First-principles data

Formula & Space group & System & Functional & Remark & Net spin moment of the cell [μB] & Largest spin moment on one atom [μB] \\
\hline
tetragonal FeGa3 & P4_2/mnm, tetragonal & cobalt at the iron position (Co(Fe)), 1/8 substitution & DFT-PBEsol & doubtful: the moment doesn't fit the electron count, so bands are partly filled on this k-mesh & 0.852 & 0.344 \\